1. Zr-Co-Ga compound Zr2Co3Ga (P63/mmc): r2SCAN imaginary part of the interband dielectric function at 0.5 eV 86, imaginary part of the interband dielectric function at 0.75 eV 64, imaginary part of the interband dielectric function at 1 eV 50, imaginary part of the interband dielectric function at 1.25 eV 38, imaginary part of the interband dielectric function at 1.5 eV 40, imaginary part of the interband dielectric function at 2 eV 28